{"compound": "threefold-coordinated F next to Sn in HfO2 at Δμ(O) = −2 eV", "method": "VASP (PBEsol, Makov-Payne)", "depth of the first electron [eV]": 0.872, "relaxation energy of the first electron [eV]": 1.07, "optical depth of the first electron [eV]": 1.94, "binding energy [eV]": 0.0368}